Task: estimate the hybrid DFT (HSE06) result for aluminum-site cobalt (CoAl) in AlSb (remark: a charge may not be stable; this method missed its lab check).
Answer: q_min (lowest stable charge state) -2 e

Task: estimate the DFT (r2SCAN) result for S at the Σ9 (111)/(-1-15)[1-10] asymmetric tilt grain boundary in fcc Cu (on Cu sites, solute coverage 3.01 atoms/nm²) (remark: a lower structure may exist).
Answer: d_min(S-Cu) 2.41 angstrom, closest S-S approach 2.53 angstrom, q_Bader(S solute) -0.62 e and grain boundary expansion relative to the clean boundary, measured along the boundary normal 0.12 angstrom

Q: What does ωB97M-V//ωB97X-D3(BJ) give for the gas-phase dissociation 1-C4F8⁺ → C2F5⁺ + C2F3 (parent molecule: octafluoro-1-butene) (remark: not checked against measurements)?
A: The dissociation energy D_0 is 3.55 eV.

Task: estimate the r²SCAN+rVV10 result for the reaction ScBr2* + F* + SiBr4(g) → ScBr3* + SiFBr3(g) at a top Sc atom (originally bonded to 5 F) on fivefold-coordinated site on ScF3(100) (in-plane supercell area: 1.62 nm2) (remark: not checked against measurements; a state may be metastable).
Answer: ligand-uptake reaction energy 0.03 eV

Task: estimate the rev-vdW-DF2//r²SCAN+rVV10 result for the etch step ClF3(g) → Cl (on 3 Ru) + F (on 2 Ru) + 2 F (each on 3 Ru) (ClF3 breaking its Cl-F bond) on Ru(0001) at zero adsorbate coverage (in-plane supercell area: 1.01 nm2) (remark: not checked against measurements).
Answer: reaction energy referenced to the separated reactants -9.14 eV

Q: What does PBEsol ΔSCF on r²SCAN+rVV10 geometries give for an Al atom (in C4H10AlO; bonded to O and C, and to 2 O of the surface) of reacted AlMe2(OiPr) (split into C4H10AlO (on Mo and O) and CH3 (on Mo)) on Mo(110) surface with a 1/2 ML (2×1) oxygen overlayer in threefold sites (adsorbed at a surface density of 0.89 × 10¹⁴ per cm²) (remark: its lab check passed, but had no case like this; its calibration, in a metal, may not carry over; other products may be lower)?
A: The binding energy Eb of the aluminum 2p3/2 level with respect to the Fermi energy after calibration to one experimental line is 73.97 eV.

Q: What does DD-PBE0 give for fluorine substituting for oxygen in amorphous InGaZnO4 with a low density of 4.75 g/cm³ (EF = E_CBM, chemical potentials from ½F2 and ½O2, O site with bonds of 1.88 Å to Ga, 2.10 and 2.22 Å to In and 2.47 Å to Zn before substitution) (remark: a learned potential made the glass; not checked against measurements; one site in one model; may include the glass's own relaxation)?
A: The E_form, charge state +1 is 0.06 eV and the E_form, charge state -1 is -0.39 eV.

Q: What does LAK on r²SCAN geometries give for the R3m phase of InGaZnO4 with niobium impurities occupying 6.25% of the zinc lattice sites (7.7×10²⁰ per cm³) (layered Ga/Zn ordering, periodically repeated neutral impurities, r2SCAN lattice of the pure host crystal, spin-orbit coupling not included) (remark: not checked against measurements; one dopant per cell can't show mixed charge states; dopant states pin the Fermi level, so the carrier count is an estimate)?
A: The free electrons per dopant is 1.39.

Q: What does ωB97M-V//ωB97X-D3(BJ) give for gaseous CH2NHMe (name: methylaminomethyl radical) (remark: more diffuse functions might bind the anion more; the ion is at best metastable)?
A: The adiabatic electron affinity (AEA) is -0.52 eV.

Q: What does HSE06 (partly with r²SCAN force constants) + T-matrix and Boltzmann transport give for indium-site zinc (ZnIn) in InN (defects of charge -1, no scattering by free electrons or holes, mean over crystal directions) (remark: the same calculation in r2SCAN missed its lab check on dopants that give free carriers; the defect's scattering is probably a little low)?
A: The κL at 300 K with 1 × 10¹⁷ defects/cm³ is 132 W m⁻¹ K⁻¹, the lattice thermal conductivity (LTC) with 1 × 10^18 defects/cm^3 at T = 300 K is 132 W m⁻¹ K⁻¹, the phonon thermal conductivity at 300 K and a defect density of 1 × 10¹⁹ cm⁻³ is 127 W m⁻¹ K⁻¹, the phonon thermal conductivity at 300 K and a defect density of 1 × 10²⁰ cm⁻³ is 97.8 W m⁻¹ K⁻¹ and the phonon heat conductivity for 1 × 10²¹ defects per cubic centimeter at 300 K is 45.9 W m⁻¹ K⁻¹.

Task: estimate the RPBE//r²SCAN+rVV10 result for the reaction O-Hf(NEtMe)3* + AcOH → O-Hf(NEtMe)2(OAc)* + HNEtMe (co-reactant's ligand exchange; following O-H* + Hf(NEtMe)4 → O-Hf(NEtMe)3* + HNEtMe; the grafted Hf is bonded to one O and one OH of the surface) on hydroxylated α-cristobalite SiO2(101) with 4.9 single silanols per nm² (1.63 nm² simulation cell) (remark: r2SCAN+rVV10 missed its lab check on barriers; a higher saddle may lie on the way; other bonds change too; the saddle may be that of another motion).
Answer: Eb,rev referenced to the adsorbed products 1.15 eV

Q: What does LC-ωPBE-D3(BJ)/SMD//B3LYP-D4 give for the aqueous cleavage of the Si-O bond of SiF3-OSi(OH)3 (a cluster model of SiO2) by water (helped by NH4⁺) (3 additional explicit water molecules, 1 M etchant, associative mechanism) (remark: this method missed its lab check)?
A: The Gibbs energy ΔG at 25 °C of the third intermediate (an adduct) referenced to infinitely separated reactants is 28.8 kJ/mol, the relative Gibbs energy of TS4 (Si-O bond breaking, 25 °C, separated reactants set to zero) is 43.2 kJ/mol and the G(product complex) − G(separated reactants) at 25 °C is 32.4 kJ/mol.

Task: estimate the DFT (r2SCAN) result for an In atom (bonded to 5 O; 1.98 Å from the defect) at an O vacancy (charge +2; the missing O was bonded to 1 In and 3 Zn; nearest metals Zn at 1.7 Å, In at 2.0 Å, Zn at 2.6 Å, Zn at 3.1 Å and Zn at 3.2 Å) in non-crystalline In-Zn oxide of metal composition In:Zn = 1:3 (remark: such values missed their lab check, which had only other elements; a learned potential made the glass; the sign means little, as η is near 1).
Answer: ¹¹⁵In NMR quadrupolar coupling parameter C_Q 59 MHz and EFG asymmetry parameter η 0.96

Task: estimate the PBEsol on HSE06 geometries result for silicon-site zinc (ZnSi) in 4H-SiC (4H polytype, charge +1, spin 3/2, on the hexagonal site of Si, about C3v symmetry, nucleus: Zn with 4 C at 2.06 to 2.08 Å, part of the defect, 2.06 Å from the atom with the most spin).
Answer: CQ(⁶⁷Zn) -0.43 MHz and Voronoi spin population of the atom 0.195 electrons

Task: estimate the HSE06 (relaxed in HSE06) result for N on O's site in amorphous In-Zn oxide (In:Zn = 2:1) (at an O site originally bonded to Zn at 1.90 Å, In at 2.05 Å, In at 2.08 Å, Fermi level at the conduction band minimum, against ½N2 and ½O2) (remark: a learned potential made the glass; not checked against measurements, and a related check on crystals missed; one site in one model).
Answer: E_form, charge state +1 4.64 eV and E_form, charge state 0 4.39 eV

Task: estimate the PBE0-D3(BJ)/SMD//B3LYP-D4 result for the aqueous cleavage of the B-N bond of B(OH)2-NHB(NH2)2 (a cluster model of boron nitride) by HF (3 additional explicit water molecules, 1 M etchant, associative mechanism) (remark: this method missed its lab check).
Answer: free energy of the pre-reaction complex with respect to the isolated reactants at 25 °C 6.1 kJ/mol, activation free energy from the separated reactants to the first transition state (B–F bond formation) at 25 °C 62.4 kJ/mol, free energy of the adduct intermediate relative to the isolated reactants at 25 °C -8.5 kJ/mol, ΔG of TS2 vs. separated reactants (B–N cleavage, 25 °C) 13.6 kJ/mol and G(product complex) − G(separated reactants) at 25 °C -13.5 kJ/mol